## Y2AgAuTe in P-6m2, at 3 GPa
MACE-MPA-0 (machine-learned potential) results
lowest zone-centre optic mode frequency (negative when imaginary): 47.74 cm-1

## BaMgZnGa2 in I-4m2
hybrid DFT (HSE06) results
lowest zone-centre optic mode frequency (negative when imaginary): 85.83 cm-1

## Ba2SrCaSb2 in P-4m2
optB88-vdW results
lowest zone-centre optic mode frequency (negative when imaginary): 41.32 cm-1

## HgSc2SeTe3 in P1
hybrid DFT (HSE06) results
lowest zone-centre optic mode frequency (negative when imaginary): 27.55 cm-1

## CdMnS2 in Pmm2
DFT (r2SCAN) results
remark: not the ground state
lowest zone-centre optic mode frequency (negative when imaginary): 38.50 cm-1

## Mo2Ag2Cu in I4mm, +2.4% uniaxial strain along [001]
DFT-PBEsol results
lowest zone-centre optic mode frequency (negative when imaginary): 75.16 cm-1

## CrB-type ZrSi, -1.2% uniaxial strain along [010]
hybrid DFT (HSE06) results
lowest zone-centre optic mode frequency (negative when imaginary): 160.6 cm-1

## RbMgAuSe2 in Cmme
SOGGA results
lowest zone-centre optic mode frequency (negative when imaginary): 29.87 cm-1
⟨ε_∞⟩: 5.577
static refractive index n(0) averaged over directions: 2.361